Calculations on triangular Cu islands of 15 atoms on the (111) surface of Cu (copper) (Fm3̄m) (unreconstructed, monolayer-high, unfaulted stacking, 6×6 supercell, one with A-type edges (square microfacets) and the other with B-type edges (triangular microfacets)) with r2SCAN+rVV10 on rescaled PBEsol geometries (remark: not checked against measurements; includes the corners and the periodic images) yield an energy of the A-step island minus the B-step island's of 130 meV and an energy of the A-step island minus the B-step island's (per atomic spacing of perimeter) of 7.9 meV.
With r2SCAN, we obtain for the Arᵢ defect in theta-aluminium oxide (in the lowest-lying minimum on its diffusion path) (remark: not checked against measurements) a lowest principal value of the elastic dipole (positive if it expands the crystal) (charge 0) of 16.2 eV, a middle principal value of the elastic dipole (positive if it expands the crystal) (charge 0) of 24.4 eV and a highest principal value of the elastic dipole (positive if it expands the crystal) (charge 0) of 27.9 eV.
Calculations on the reaction Cu(C2H5)* + H* → Cu* + C2H6* on Al/Cu-terminated θ-CuAl2(101) with rev-vdW-DF2 yield a Cu-C distance in the transition state (breaking bond) of 2.12 Å, a C-H distance in the transition state (forming bond) of 1.80 Å, a magnitude of the transition state's imaginary frequency (rigid slab) of 727 cm-1, a net Bader charge on the adsorbate in the transition state of -0.84 e and a zero-point correction to the forward barrier of -0.03 eV.
With DD-PBE0 on HSE06 geometries, we obtain for Hf on Si's site next to Sn on Si's site in alpha-quartz SiO2 (P3221) (charge +1, spin 1/2, about C1 symmetry, nucleus: Si with 4 O at 1.59 to 1.63 Å, 3.71 Å from the atom with the most spin, mean of 2 alike) (remark: the isotropic part lacks core polarization) an isotropic ²⁹Si hyperfine coupling a of 1.14 MHz and an axial ²⁹Si hyperfine coupling b (A∥ = a + 2b) of -0.36 MHz.
Calculations on polar o-Hf₀.₅Zr₀.₅O₂ with 3.12% of the cations replaced by Sr and 1.56% of the O sites left vacant as compensation ((001) film with εxx = εyy = 0% in the film plane, one Zr₁₆Hf₁₅SrO₆₃ SQS supercell, homogeneous reversal via space group Pbcm, O atoms traversing the cation planes) with PBEsol (remark: the same calculation in r2SCAN+rVV10 missed its lab check; real films switch at far lower fields) yield an intrinsic coercive field from the path's steepest slope (forward) of 17.2 MV/cm and an intrinsic coercive field from the path's steepest slope (backward) of 17.8 MV/cm.
Calculations on solid Fe(C7H8BO2)(C5H5) (C7H8BO2 has SMILES c1cc[c-](B2OCCO2)c1) (molecular crystal, space group P212121, 4 formula units per primitive cell) with rev-vdW-DF2 yield a density of 1.638 g/cm³, a shortest lattice constant of 5.772 Å, a middle lattice constant of 9.795 Å, a longest lattice constant of 18.358 Å and a lowest optical phonon wavenumber at Γ of 30 cm-1.
Calculations on helium hopping between interstitial positions in TiSi (titanium monosilicide) (Pnma) with RPBE on rescaled r2SCAN geometries (remark: not checked against measurements) yield a migration barrier for diffusion along [010] (without zero-point energy) of 0.31 eV and a migration barrier for diffusion along [010] (with zero-point energy from r2SCAN) of 0.32 eV.
With ωB97X-D3(BJ), we obtain for the gas-phase silylation Co(tmeda)Cl2 + SiHCl3 → Co(SiCl3)(tmeda)Cl + HCl (tmeda: tetramethylethylenediamine) a Co-Si distance (new bond in the first product) of 2.38 Å, a Co-Si Mayer bond order (new bond in the first product) of 0.87, a Hirshfeld charge on the Co in the first product of 0.19 e, a H-Cl distance (new bond in the second product) of 1.28 Å and a H-Cl Mayer bond order (new bond in the second product) of 0.99.
Calculations on the v_O-Si_Hf associate in polar orthorhombic hafnium dioxide (Pca2₁) (charge -1, spin 1/2, on the O site with 3 Hf at a mean 2.10 Å, about C1 symmetry, nucleus: Si with 2 O at 1.74 to 1.75 Å, part of the defect and with the most spin) with r2SCAN on HSE06 geometries (remark: the electron may be partly the host's own) yield a net spin on the atom (in its Voronoi cell) of 0.491 electrons.
With TASK, we obtain for the H-decorated V_O near the interface of HfO₂/SiO₂/Si(001), model 2 (0.8 Å deep in a-SiO₂ from interface 1 (top (001) surface of Si)) (remark: one site in one model; shallow levels aren't counted; the passivant doesn't stay bonded at the defect; its depth differs with its charge) a stable charge with the Fermi level at the VBM of Si of 1 e and a stable charge with the Fermi level at the CBM of Si of -1 e.
Calculations on the reaction Al(dmap)Cl* → AlCl* + dmap* on Al-terminated NiAl(100) (dmap: 1-dimethylamino-2-propoxide) with rev-vdW-DF2 (remark: this method puts whole depositions too far uphill) yield a reaction energy (each species adsorbed separately) of -0.18 eV.
Calculations on a C atom (bonded to H, N and C; one of 2 alike) of intact adsorbed pyridine on Cu₂O(111) (clean surface) (adsorption density 0.81 nm⁻²) with r2SCAN ΔSCF on r2SCAN+rVV10 geometries (remark: its lab check passed, but had no case like this; another termination may be more stable; the surface is metastable, as it has a lower form; includes a rearrangement of the slab; less sure, as electrons probably drifted into a level that the hole pulls down) yield a core-level C 1s binding energy (from the vacuum level of the adsorbate-free surface, calibrated to one measured line) of 291.25 eV.
With rev-vdW-DF2, we obtain for SiH₃CH₃ on Si-terminated NbSi₂(101̄2) with 7.8 preadsorbed CH₃ per nm² (surface cell area 1.53 nm²) (remark: this method missed its lab check on clean surfaces; the surface itself rearranges; may include a further rebuilding of the surface; it binds differently on the clean surface) a change in adsorption energy from the clean surface (positive if weaker) of 0.60 eV.
Calculations on parallel bilayer MoSi₂N₄ sliding AbBcBbA BcCaCcB → AbBcBbA CaAbAaC (sites lettered from the bottom, anions in capitals) (biaxial strain of -2%, stacking sequence read from the bottom up, capital letters denote anions) with LDA (remark: not checked against measurements) yield a lattice constant (fixed at the lone layer's with this strain) of 2.821 Å, a change in the electrostatic potential step (vacuum above minus below) of -208.7 mV, a switchable 2D polarization (half the magnitude of the change in the vertical dipole per area) of 0.924 pC/m, a sliding barrier of 7.90 meV per unit cell, a sliding barrier per area of 1.146 meV/Å² and a peak interlayer shear stress of 355 MPa.
With RPBE//rev-vdW-DF2, we obtain for Co(acac)2 adsorbed on Si-terminated CoSi2(111) precovered with 2.7 acac per nm² (1.49 nm² cell, acac: acetylacetonate) (remark: the same calculation in rev-vdW-DF2 missed its lab check on clean surfaces; an adsorbed state may be short-lived; the search may have missed a lower arrangement of the layer) an adsorption energy (negative if bound) of 0.24 eV.
With RPBE on r2SCAN geometries, we obtain for Ga in solid solution in RhAl (rhodium aluminide) (Pm3̄m) (chemical potentials bounded by the elemental phases or spontaneous vacancy formation, competing compounds not considered) (remark: the same calculation in r2SCAN missed its lab check) an equilibrium activation energy of diffusion by Al vacancies, from its most stable site (Rh-rich) of 1.84 eV and an equilibrium activation energy of diffusion by Al vacancies, from its most stable site (Al-rich) of 3.43 eV.
Calculations on monoclinic (P21/c) ZrO2 with Pr on 12.5% of the cation sites and compensating vacancies on 3.12% of the O sites (stress-free, one quasi-random Zr28Pr4O62 cell) with PBEsol yield a mean static permittivity (at fixed strain) of 21.2, a lowest principal static permittivity (at fixed strain) of 18.1, a middle principal static permittivity (at fixed strain) of 21.8 and a highest principal static permittivity (at fixed strain) of 23.6.
Calculations on C on Hf's site in HfSiO4 (I41/amd) with DD-RSH-CAM yield a distance from the C atom to its nearest neighbour, O (charge -3) of 1.25 Å and a displacement of the C atom from the lattice site (charge -3) of 1.41 Å.
Calculations on a Ga dangling bond with three N back-bonds where Si replaces the Ga, near the SiO₂/Al₀.₂₅Ga₀.₇₅N interface on the polar faces (0.5 Å from interface 1 on the Al₀.₂₅Ga₀.₇₅N side, metal-face Al₀.₂₅Ga₀.₇₅N(0001) in contact with SiO₂) with r2SCAN (remark: one site in one model; one charge is only metastable; the carrier is trapped on other atoms nearby; the same calculation in HSE06 missed its lab check) yield a transition level above valence band of Al0.25Ga0.75N (0/-1) of 2.99 eV.
With optB88-vdW//rev-vdW-DF2, we obtain for the reaction MoH2(EtCp)2* → MoH(EtCp)2* + H* on Mo(110) precovered with 9.1 O per nm² (surface cell area 1.75 nm²) (remark: the same calculation in rev-vdW-DF2 missed its lab check on clean surfaces' barriers; an adsorbate's ring lies on the surface, and has nearly left its metal) an activation barrier from the adsorbed reactant of 0.27 eV.
Calculations on the reactant complex of the gas-phase protolysis Ta(OH)3F2 + H2O → Ta(OH)4F + HF (singlet) with r2SCAN-D4//ωB97X-D3(BJ) (remark: not checked against measurements) yield an enthalpy at 298 K relative to the separated reactants of -61.2 kJ/mol.
Calculations on an O atom (bonded to 3 In; 3.46 Å from the defect) at interstitial H (charge +1; as a hydroxyl; nearest metals In at 2.6 Å, In at 2.7 Å, In at 3.1 Å, In at 3.3 Å and In at 3.4 Å) in non-crystalline In₂O₃ with LAK on r2SCAN geometries (remark: such values missed their lab check; a learned potential made the glass; includes a lasting rearrangement of the glass) yield a quadrupole coupling C_Q of ¹⁷O of 3.81 MHz.
Calculations on the Cu_Zr defect in monoclinic zirconium oxide (μ_tot(q = -1) = 0 μB, μ_tot(q = -2) = 1 μB) with DD-r2SCAN + one-dimensional multiphonon theory with HSE06 coupling (remark: the spin is unsure; the host also self-traps holes; other routes probably dominate; such values missed their lab check badly, and real capture can be far faster) yield a direct multiphonon capture cross-section at 300 K (hole capture at charge -2) of 4.2e-16 cm².
Calculations on bromine trapped by the iridium vacancy in IrSi (iridium monosilicide) (Pnma) (Br with 6 Si and 1 Ir neighbors, including Ir vacancy formation, chemical potentials from gaseous Br₂ for Br and the pure element for Ir) with RPBE on rescaled r2SCAN geometries (remark: not checked against measurements) yield a solution energy (without zero-point energy) of 4.26 eV and a solution energy (with zero-point energy from r2SCAN) of 4.29 eV.